{"compound": "Y6GaS5 (131)", "space_group": "C2/m", "method": "r²SCAN+rVV10", "surface energy [J/m²]": 0.90}
{"compound": "NdPt2Zn9 (210)", "space_group": "I4_1/amd", "method": "r2SCAN", "surface energy [J/m²]": 1.19}